Calculated properties

| Formula | Symmetry | Method | DOS(EF) [per eV per atom] |
|---|---|---|---|
| GdCoGa5 | P4/mmm | r²SCAN | 0.27 |
| Ni2Pd2SnSi | P4mm | r²SCAN | 0.19 |